First-principles data

orthorhombic Mo2 Pt1 Rh1 [Pmm2] (+1.6% biaxial strain parallel to (100), zero out-of-plane strain) was studied in PBEsol, where its density of states N(E) averaged over approximately E_F ± 0.2 eV equals 0.921 states/eV per atom, its elastic strain energy equals 14.12 meV per atom and its average in-plane stress (tensile positive) equals 9.585 GPa.
Within rev-vdW-DF2, orthorhombic Co1 Ge1 H3 [Cmcm] is found to have a density of states N(E) averaged over approximately E_F ± 0.2 eV of 0.424 states/eV per atom.
ReSSe [P-3m1] (+2% biaxial strain in the (0001) plane, other dimensions held) was studied in r2SCAN+rVV10, where its density of states N(E) averaged over approximately E_F ± 0.2 eV equals 0.707 states/eV per atom.
Within r²SCAN, Hf4Zr3Sn [Pmm2] is found to have a density of states N(E) averaged over approximately E_F ± 0.2 eV of 0.818 states/eV per atom.
Within PBE, tetragonal Co1 Hg1 O4 Pb2 [P4/mmm] is found to have a density of states N(E) averaged over approximately E_F ± 0.2 eV of 0.508 states/eV per atom, a spin polarisation in the vicinity of the Fermi level of -51.42 % and a largest local magnetic moment (spin contribution) of 1.371 μ_B.
Within PBEsol, hexagonal N3 Nb1 V2 [P-6m2] (fixed Ta2NbN3 cell) (remark: doubtful) is found to have a density of states N(E) averaged over approximately E_F ± 0.2 eV of 0.163 states/eV per atom.
orthorhombic lithium monosilicide [Immm] was studied in LDA+SOC, where its density of states N(E) averaged over approximately E_F ± 0.2 eV equals 0.175 states/eV per atom and its mean carrier speed at the Fermi energy equals 6.376 10⁵ m/s.
Within PBE, PdNi3Si4 [Pm] is found to have a density of states N(E) averaged over approximately E_F ± 0.2 eV of 0.316 states/eV per atom.
alpha-Sr2CrO4 was studied in LDA, where its density of states N(E) averaged over approximately E_F ± 0.2 eV equals 0.344 states/eV per atom, its spin polarisation in the vicinity of the Fermi level equals 85.67 % and its largest local magnetic moment (spin contribution) equals 1.555 μ_B.
Within SCAN, orthorhombic Hg1 Pb2 Te3 [Immm] (remark: doubtful) is found to have a density of states N(E) averaged over approximately E_F ± 0.2 eV of 0.253 states/eV per atom.
Within PBE, hexagonal Sb1 Te1 [P63/mmc] (wurtzite starting geometry) is found to have a density of states N(E) averaged over approximately E_F ± 0.2 eV of 0.704 states/eV per atom and a mean carrier speed at the Fermi energy of 5.207 10⁵ m/s.
tetragonal Ir1 K1 La1 O4 [I4mm] (under biaxial strain of +1.5% in the (110) plane) was studied in PBEsol, where its density of states N(E) averaged over approximately E_F ± 0.2 eV equals 0.530 states/eV per atom, its elastic strain energy equals 4.378 meV per atom and its average in-plane stress (tensile positive) equals 3.501 GPa.